{"formula": "vacant Al site near the interface of SiO₂ on both polar faces of Al₀.₂₅Ga₀.₇₅N", "case": "0.6 Å into the Al0.25Ga0.75N from interface 1, the metal face, (0001), of Al0.25Ga0.75N against SiO2, at a site bonded to 3 N + 1 O", "xc": "r2SCAN", "remark": "one site in one model; includes a wider rearrangement of the stack; the same calculation in HSE06 missed its lab check", "defect transition level (+2/-1) above EV of Al₀.₂₅Ga₀.₇₅N [eV]": 1.01}
{"formula": "interstitial H near the interface of Al2O3 on Al0.25Ga0.75N(0001)", "case": "0.9 Å into the Al0.25Ga0.75N from interface 2, the N face, (000-1), of Al0.25Ga0.75N against Al2O3, bonded to 1 N at charge +1, bonded to 2 Al at charge -1", "xc": "HSE06", "remark": "one site in one model; its depth differs with its charge; this method missed its lab check", "defect transition level (+1/-1) above EV of Al₀.₂₅Ga₀.₇₅N [eV]": 3.33, "trap depth below the Al₀.₂₅Ga₀.₇₅N conduction band edge, +1/-1 transition [eV]": 0.39, "(+1/-1) charge transition level above the VBM of amorphous Al₂O₃ [eV]": 4.36, "conduction band minimum of amorphous Al₂O₃ minus the (+1/-1) charge transition level [eV]": 1.08}
{"formula": "silicon on the gallium site near the interface of Si₃N₄ on polar-face Al₀.₂₅Ga₀.₇₅N", "case": "in Al₀.₂₅Ga₀.₇₅N, 1.5 Å from interface 2 (Al₀.₂₅Ga₀.₇₅N (0001̄), N face, against Si₃N₄), 4 N neighbours", "xc": "HISS", "remark": "one site in one model; one charge is only metastable; the same calculation in HSE06 missed its lab check", "defect transition level (+1/-1) above EV of Al₀.₂₅Ga₀.₇₅N [eV]": 4.63}